First-principles data

Task: estimate the r2SCAN result for trigonal GaIn2AsSb2 [P3m1, No. 156] (-0.75% biaxial strain in the (0001) plane).
Answer: strain perpendicular to the (0001) plane 0.406 %

Task: estimate the r2SCAN result for wurtzite BP (-1% biaxial strain in the (0001) plane).
Answer: strain perpendicular to the (0001) plane 0.088 %